compound	space group	case	functional	remark	surface energy [J/m2]
IrSbP	P21/c	(001) surface, 11.5 Å film	DFT-r2SCAN	-	1.36
ordered Ta<sub>0.5</sub>Nb<sub>0.5</sub>C	P4/nmm, #129	(100) surface plane, 6.3 Å thin film	MACE-MPA-0 (machine-learned potential)	-	2.64
Mn<sub>5</sub>Ir	P-62m, #189	(10-10) surface plane, 15.1 Å thin film	DFT-r2SCAN	doubtful: it includes the strain energy of another functional's geometry	3.28
La<sub>6</sub>In<sub>2</sub>N	Fm-3m, #225	(111) surface plane, 17.5 Å thin film	DFT-HSE06	doubtful: it includes the strain energy of another functional's geometry	0.80
CaMgAu<sub>2</sub>	R-3m, #166	(11-20) surface plane, 9.3 Å thin film	DFT (LDA)	doubtful: it includes the strain energy of another functional's geometry	0.99
UIr3	Pm-3m	(111) surface, 6.9 Å film	DFT-HSE06	doubtful: it includes the strain energy of another functional's geometry	2.43
MoPt<sub>2</sub>	Immm, #71	(100) surface plane, 8.2 Å thin film	PET-MAD-S 1.6 (machine-learned potential)	-	2.71
Nb<sub>4</sub>Pt	C2/m, #12	(100) surface plane, 19.9 Å thin film	DFT-PBEsol	-	3.31
Hf4TaN4	I4/m	(101) surface, 11.4 Å film	MACE-MPA-0 (machine-learned potential)	-	2.02
La2PtSi2	C2/m	(010) surface, 8.6 Å film	HSE03	doubtful: it includes the strain energy of another functional's geometry	1.33
BeTl<sub>2</sub>SiTe<sub>4</sub>	I-42m, #121	(100) surface plane, 4.2 Å thin film	DFT-r2SCAN	-	0.24
Heusler TiFe<sub>2</sub>Al	-	(110) surface plane, 6.1 Å thin film	EAM (force field)	-	1.51
MoCoGa	F-43m, #216	(110) surface plane, 5.9 Å thin film	DFT-PBEsol	-	2.74
YScRuAg	P4mm	(110) surface, 9.3 Å film	PET-OMat-S (machine-learned potential)	-	1.16
ScPtGe	Pnma, #62	(001) surface plane, 11.1 Å thin film	DFT-HSE06	doubtful: it includes the strain energy of another functional's geometry	1.89
CoNiSi<sub>2</sub>	P2<sub>1</sub>, #4	(100) surface plane, 8.8 Å thin film	PET-OMat-S (machine-learned potential)	-	1.77